DFT results

According to DFT (r2SCAN), AgPdSc2(110) surface (space group No. 123) (9.4 Å thick) has a mean distance to the closest neighbouring atom of 2.765 Å, a vertical distance between the film's topmost and bottommost nuclei of 7.119 Å and a smallest interatomic separation of 2.672 Å. At the DFT-PBEsol level, CoRu3NbTi3 (space group No. 38) shows a density of electronic states g(E) within roughly 0.4 eV on either side of the Fermi level of 0.656 states/eV per atom, a spin polarization near the Fermi level of 15.70 % and a largest atomic spin magnetic moment of 1.169 μ_B. At the DFT-PBEsol level, ZnRh2B (space group No. 63) (remark: without LO-TO splitting) shows a maximum zone-center phonon frequency (no LO-TO splitting) of 627 cm^-1. According to hybrid DFT (HSE06), Bi2SnBa2(100) surface (space group No. 36) (9.4 Å thick) has a surface energy γ of 0.45 J/m^2. According to hybrid DFT (HSE06), a neutral missing Li atom (site 5 of 5) in beta-trilithium hexafluorovanadate (60-atom cell, μi = μi(pure element)) (remark: doubtful: it includes the strain energy of another functional's geometry) has an energy of formation of 4.86 eV. At the hybrid DFT (HSE06) level, HfTaMn2 (space group Fm-3m) shows a net magnetic moment μ of 0.12 Bohr magnetons per atom. At the DFT-PBEsol level, Mg substituting for Sc (site 2 of 3) in Au4PtSc5 (space group No. 123) (1 out of 20) shows a substitution energy E_sub of 0.28 eV. According to DFT (r2SCAN), a neutral missing Ba atom in CuPdBa2P2 (space group No. 187) (24-atom supercell) (remark: doubtful) has a density of electronic states g(E) within roughly 0.4 eV on either side of the Fermi level of 0.503 states/eV per atom.